Ba$_{2}$Pd$_{6}$AuB (space group R$\bar{3}$m), neutral palladium-on-gold antisite defect (Pd$_{Au}$), 40-atom cell, from the pure elements by DFT-PBEsol (remark: doubtful) => formation energy E$_{f}$ 0.6 eV
Sn$_{2}$Ge$_{5}$ (space group P1), neutral germanium-on-tin antisite defect (Ge$_{Sn}$) (site 2 of 4), 28-atom cell, Sn-rich by DFT (LDA) (remark: doubtful: it includes the strain energy of another functional's geometry) => formation energy E$_{f}$ 0.1 eV